First-principles data

When TiI adsorbed on the N/Ti-terminated TiN(100) surface is calculated with rev-vdW-DF2, the shortest interfacial Ti–N bond, adsorbate Ti to surface N is 1.87 Å, the d_min(Ti_ads-Ti_surf) is 2.91 Å, the shortest interfacial I–Ti bond, adsorbate I to surface Ti is 3.13 Å and the d(Ti–I) in the adsorbate is 2.69 Å.